First-principles data

Q: What does rev-vdW-DF2 give for the reaction H2* + Cl* → HCl* + H* on Al/Co-terminated CoAl(110) precovered with 7.7 Cl per nm² (0.91 nm² cell) (remark: not checked against measurements; it may split as it lands)?
A: The ΔE of reaction with adsorbates at infinite separation is 0.27 eV.

Task: estimate the harmonic transition-state theory on optB88-vdW//rev-vdW-DF2 result for SiF₂CH₃* dissociation to SiFCH₃* + F* on the Ti₅Si₃(0001) surface exposing both Si and Ti (remark: the same calculation in rev-vdW-DF2 missed its lab check on barriers; the program warned about an electronic state).
Answer: log10 of the rate constant of the forward reaction in s⁻¹ at 200 °C 0.4, log10 of the rate constant of the forward reaction in s⁻¹ at 300 °C 2.6, log10 of the rate constant of the forward reaction in s⁻¹ at 400 °C 4.1 and lg(k_rev/s⁻¹) at 300 °C, site-normalised, unit coverages -3.4

Task: estimate the rev-vdW-DF2 result for the reaction Co(iPr-amd)2* → Co(CH3CH(CH2)NC(CH3)NCH(CH3)CH3)(iPr-amd)* + H* on Co/Si-terminated CoSi(100) precovered with 2.6 CH3 per nm² (1.56 nm² cell, iPr-amd: N,N'-diisopropylacetamidinate) (remark: this method missed its lab check on clean surfaces' barriers; the clean surface was searched harder than the layer).
Answer: transition-state energy relative to that on the clean surface, both referenced to the gas phase 1.55 eV

Task: estimate the ωB97X-D3(BJ) result for the prereaction complex for the ligand exchange NbI₅(g) + Al(CH₃)₂Cl(g) → NbClI₄(g) + Al(CH₃)₂I(g) (multiplicity: singlet).
Answer: Nb-I bond length (bond that breaks during the reaction) 2.76 Å, Mayer bond order of the Nb–I bond broken in the reaction 0.93, Al-Cl bond length (bond that breaks during the reaction) 2.15 Å, Mayer bond order of the Al–Cl bond broken in the reaction 1.00, Nb–Cl distance (bond formed in the reaction) 4.30 Å and Nb–Cl Mayer BO (bond made in the reaction) 0.03

Task: estimate the RPBE on rescaled r²SCAN geometries result for a free-standing 0.96 nm diameter [100] nanowire of cubic trimolybdenum silicide (No. 223) (modeled as a periodic Mo₁₈Si₆ cell of 24 atoms).
Answer: max. site magnetic moment 0.29 μ_B, minimum local magnetic moment (negative if antiparallel to the largest) -0.04 μ_B and signed sum of atomic magnetic moments in the 24-atom cell 1.42 μ_B

Task: estimate the ωB97M-V/SMD//B3LYP-D4 result for the wet hydrolysis step breaking the Si–C bond of Si(OH)₃–CH₂F, a low-k film cluster model with or without prior plasma exposure (associative mechanism in pure water, 3 extra explicit H2O, alternative to the lowest-energy path found) (remark: this method missed its lab check).
Answer: activation free energy at 25 °C (largest rise from the reactants or any earlier minimum) 177.8 kJ mol⁻¹

Q: What does HSE06 give for O interstitial in low-density amorphous InGaZnO₄ (5.24 g/cm³) (remark: a learned potential made the glass; not checked against measurements; it may sooner change its charge at most sites; a lower hop is often missed)?
A: The standard deviation over sites of the lowest single-hop barrier (charge 0, the O-O bond passes to another pair of O) is 0.28 eV.

Q: What does ωB97M-V/SMD//B3LYP-D4 give for the oxidative attack of aqueous H₂O₂, accompanied by the F⁻ ion, on the Si–Ge bond of the SiGe model cluster SiH₂(OH)-GeH₃ (stepwise oxidation by 1 molar preassociated etchant with 3 added explicit waters) (remark: this method missed its lab check; ωB97M-V's barriers for Ge and SiGe are far above those from measured etch rates)?
A: The gas-phase electronic contribution to the activation free energy at 25 °C is -67.9 kJ mol⁻¹, the continuum solvation contribution to the Gibbs energy of activation at 25 °C is 91.6 kJ mol⁻¹, the ΔZPVE term in ΔG‡ (25 °C) is -4.4 kJ mol⁻¹, the thermal enthalpy contribution to ΔG‡ at 25 °C is 1.0 kJ mol⁻¹ and the −TΔ‡S (25 °C) is 47.9 kJ mol⁻¹.

Task: estimate the r²SCAN on r²SCAN+rVV10 geometries result for the reaction La-O + H2 → La-H + H-O of one molecule with one La-O bond in amorphous La2Si2O7 (at one 2.43 Å bond picked as typical, with the attacked La bonded to 8 O, and the leaving O to 1 Si and 2 La at angles of 108° and 157° to the bond) (remark: barely checked against measurements; a learned potential made the glass; other bonds change too; probably about 0.2 eV too low, to judge by coupled cluster on molecules; the search is unsure in glasses with a metal; the attacked bond doesn't fully break).
Answer: transition-state energy relative to the gas-phase molecule and pristine glass 1.84 eV

Task: estimate the r2SCAN result for Cl trapped at a vacancy of Si in orthorhombic zirconium disilicide (No. 63) (energetically preferred Si site, 10 Si and 4 Zr in the coordination shell of Cl) (remark: not checked against measurements; includes the vacancy's move to another kind of site).
Answer: E_b of interstitial Cl to the vacancy (no ZPE, E_b > 0 for attraction) 3.61 eV and E_b of interstitial Cl to the vacancy (with ZPE, E_b > 0 for attraction) 3.62 eV

Q: What does r2SCAN give for cubic zinc telluride (No. 216) (under [100] uniaxial tensile stress) (remark: past the first instability in r2SCAN)?
A: The smallest Christoffel matrix eigenvalue ρv² over all directions at 30% tensile strain is 0.7 GPa, the smallest Christoffel matrix eigenvalue ρv² over all directions at 32.5% tensile strain is -2.9 GPa and the smallest Christoffel matrix eigenvalue ρv² over all directions at 37.5% tensile strain is -11.0 GPa.

Task: estimate the RPBE on rescaled rev-vdW-DF2 geometries result for S substituting for one Ti atom 4.5 Å beneath the Si-terminated (021) surface of C49-TiSi₂ (a < c < b setting, S displaced off-site) (remark: the same calculation in rev-vdW-DF2 missed its lab check on pure metals; the real surface would probably be partly covered by its own adatoms; metastable, as a structure with a displaced host atom lies lower).
Answer: formation energy of substitutional S on the Ti site relative to H₂S(g) − H₂(g) and Ti(s) 4.23 eV